crystal, space group, method, remark, hole effective mass (harmonic mean over directions) [m_e]
TlCl₂Br, "Cm, no. 8", HISS+SOC, doubtful, 1.680